1. bixbyite In2O3 (Ia-3), S on O's site, charge +1, spin 1/2, about C1 symmetry, nucleus: In with 6 O at 2.16 to 2.23 Å, 3.5 Å from the atom with the most spin: PBEsol on HSE06 geometries (remark: this charge is never the stable one; the isotropic part lacks core polarization) Fermi contact hyperfine parameter a of ¹¹⁵In -49.2 MHz, axial hyperfine parameter b for indium-115 (with A∥ = a + 2b) -1.09 MHz
2. monoclinic IGZO (P2/m), indium vacancy, Ga and Zn ordered in rows, charge 0, spin 1/2, on the In site with 6 O at a mean 2.19 Å, about C1 symmetry, nucleus: In with 6 O at 2.08 to 2.41 Å, 2.41 Å from the atom with the most spin: PBEsol on HSE06 geometries (remark: the state is in doubt; the isotropic part lacks core polarization) Fermi contact hyperfine parameter a of ¹¹⁵In -28.8 MHz, axial hyperfine parameter b for indium-115 (with A∥ = a + 2b) -0.72 MHz